Calculated properties

When RbNa₂BO₃ [Pmmn] is calculated with r²SCAN, the Bader volume averaged over Rb sites is 24.4 Å³, the Bader volume averaged over Na sites is 8.2 Å³, the Bader volume averaged over B sites is 1.6 Å³ and the Bader volume averaged over O sites is 17.6 Å³.

When Ag12Al3Sn [P4/mmm] is calculated with r²SCAN, the Bader volume averaged over Ag sites is 18.2 Å³, the Bader volume averaged over Al sites is 12.1 Å³ and the Bader volume averaged over Sn sites is 20.3 Å³.

We ran r²SCAN on the silver tungsten oxide Ag₂W₂O₇ [P1̄] and found that its Bader volume averaged over Ag sites is 18.1 Å³, its Bader volume averaged over W sites is 9.3 Å³ and its Bader volume averaged over O sites is 13.6 Å³.

When Ca2PtAu3Sn4 [P-4m2] is calculated with r²SCAN, the Bader volume averaged over Ca sites is 15.7 Å³, the Bader volume averaged over Pt sites is 26.6 Å³, the Bader volume averaged over Au sites is 28.7 Å³ and the Bader volume averaged over Sn sites is 23.6 Å³.

We ran r2SCAN+rVV10 on the actinium sulfide AcS [Fm3̄m] and found that its Bader volume averaged over Ac sites is 26.5 Å³ and its Bader volume averaged over S sites is 29.6 Å³.

When the Yb-Pd-Tl compound YbPdTl [P6̄2m] is calculated with r²SCAN, the Bader volume averaged over Yb sites is 16.8 Å³, the Bader volume averaged over Pd sites is 24.1 Å³ and the Bader volume averaged over Tl sites is 26.1 Å³.

When LaCo2Ge [P63/mmc] is calculated with r²SCAN, the Bader volume averaged over La sites is 25.1 Å³, the Bader volume averaged over Co sites is 15.3 Å³ and the Bader volume averaged over Ge sites is 21.1 Å³.

We ran r²SCAN on the copper nickel sulfide Cu₃NiS₄ [I4̄2m] and found that its Bader volume averaged over Cu sites is 12.6 Å³, its Bader volume averaged over Ni sites is 11.8 Å³ and its Bader volume averaged over S sites is 21.7 Å³.

We ran r²SCAN on ordered Hf₀.₂Zr₀.₈Ru [P4/mmm] and found that its Bader volume averaged over Hf sites is 13.0 Å³, its Bader volume averaged over Zr sites is 13.0 Å³ and its Bader volume averaged over Ru sites is 21.4 Å³.

We ran r²SCAN on Ti2S3 [P21/m] and found that its Bader volume averaged over Ti sites is 9.3 Å³ and its Bader volume averaged over S sites is 23.6 Å³.

We ran r²SCAN on the Y-Pd-Zn compound Y₂Pd₃Zn₅ [C2/c] and found that its Bader volume averaged over Y sites is 16.0 Å³, its Bader volume averaged over Pd sites is 21.3 Å³ and its Bader volume averaged over Zn sites is 16.2 Å³.

When Sc2Mn2C3 [C2/m] is calculated with r²SCAN, the Bader volume averaged over Sc sites is 10.2 Å³, the Bader volume averaged over Mn sites is 10.9 Å³ and the Bader volume averaged over C sites is 13.3 Å³.

We ran r²SCAN on Hf8FeZn2 [C2/m] and found that its Bader volume averaged over Hf sites is 19.1 Å³, its Bader volume averaged over Fe sites is 20.4 Å³ and its Bader volume averaged over Zn sites is 21.1 Å³.

We ran r²SCAN on the lithium manganese platinum oxide Li₂MnPtO₆ [C2] and found that its Bader volume averaged over Li sites is 3.1 Å³, its Bader volume averaged over Mn sites is 6.5 Å³, its Bader volume averaged over Pt sites is 11.4 Å³ and its Bader volume averaged over O sites is 13.4 Å³.

When ZrMnSb2 [P-3m1] is calculated with r²SCAN, the Bader volume averaged over Zr sites is 16.3 Å³, the Bader volume averaged over Mn sites is 13.7 Å³ and the Bader volume averaged over Sb sites is 32.1 Å³.

When the Ca-Pd-Au compound CaPd₆Au₂ [P4₂/mnm] is calculated with r²SCAN, the Bader volume averaged over Ca sites is 11.1 Å³, the Bader volume averaged over Pd sites is 16.4 Å³ and the Bader volume averaged over Au sites is 19.1 Å³.